Computed values

PBE predicts that Ni3IrGe2Si2(100) surface in I4mm, #107 (11.6 Å film) has a surface energy per unit area of 0.95 J m-2.
PBEsol gives CsRbSnF6(11-20) surface in P3m1, #156 (6.2 Å film) a surface energy per unit area of 0.25 J m-2.
PBEsol predicts that the (100) surface of NbMo2 in Fmmm (4.8 Å film) (remark: doubtful: it includes the strain energy of another functional's geometry) has a surface energy per unit area of 3.32 J m-2.
r2SCAN+rVV10 gives ordered Ta0.5Nb0.5C(110) surface in P4/mmm, #123 (4.4 Å film) (remark: doubtful: it includes the strain energy of another functional's geometry) a surface energy per unit area of 1.98 J m-2.
PBEsol gives Li2GaPTe(110) surface in P4/mmm, #123 (10.2 Å film) (remark: doubtful: it includes the strain energy of another functional's geometry) a surface energy per unit area of 0.35 J m-2.
SCAN gives TiWTe8(110) surface in P422, #89 (9.1 Å film) (remark: doubtful: it includes the strain energy of another functional's geometry) a surface energy per unit area of 0.21 J m-2.
LDA predicts that CuAsN2(110) surface in I-42d, #122 (6.4 Å film) has a surface energy per unit area of 1.12 J m-2.
PBE predicts that the (110) surface of BaHg in Pm-3m (17.3 Å film) (remark: doubtful: it includes the strain energy of another functional's geometry) has a surface energy per unit area of 0.41 J m-2.
rev-vdW-DF2 predicts that AgPt3Au2(100) surface in C2, #5 (4.6 Å film) (remark: doubtful: it includes the strain energy of another functional's geometry) has a surface energy per unit area of 1.40 J m-2.
PBEsol predicts that the (100) surface of CoP in Pnma (10.0 Å film) has a surface energy per unit area of 2.33 J m-2.
EAM (force field) predicts that NiAgAl2(010) surface in C2/m, #12 (4.3 Å film) has a surface energy per unit area of 1.34 J m-2.
r²SCAN predicts that HgPb2Sn(010) surface in Cm, #8 (5.1 Å film) (remark: doubtful: it includes the strain energy of another functional's geometry) has a surface energy per unit area of 0.26 J m-2.
PBE gives Ir2Pd(100) surface in I4/mmm, #139 (6.9 Å film) a surface energy per unit area of 2.46 J m-2.
PBE predicts that VNbO4(100) surface in P-421m, #113 (4.7 Å film) has a surface energy per unit area of 0.85 J m-2.
LDA predicts that the (11-20) surface of GaAlNP in P3m1 (3.5 Å film) (remark: doubtful: it includes the strain energy of another functional's geometry) has a surface energy per unit area of 0.51 J m-2.
In the lab, ZrO2 (tetragonal, P42/nmc) shows a mean surface energy of 0.9 J/m² (powder, nanostructure, surface enthalpy, nanocrystalline, area from XRD crystallite size, oxide melt solution calorimetry). MACE-MPA-0 (machine-learned potential) gives the (100) facet of zirconium oxide (ZrO2) in P42/nmc, #137 (10.8 Å film) a surface energy per unit area of 0.81 J m-2.